First-principles data

WAu5 in R32
functional: SevenNet-0 (machine-learned potential)
elastic constant C11: 240.1 GPa
elastic constant C12: 181.8 GPa
elastic constant C13: 148.9 GPa
elastic constant C33: 143.3 GPa
elastic constant C44: 0.34 GPa

ZrPdGe in #187
functional: PET-OMat-S (machine-learned potential)
energy of formation: -0.82 eV per atom

YSc3Pt4Sb4 in #215
functional: PBEsol
remark: doubtful
mean electronic relative permittivity: 18.24
long-wavelength refractive index (mean over directions): 4.271

laitakarite (Bi4Se2S), at p = 4.5 GPa
functional: rVV10
volume: 28.4 Å³ per atom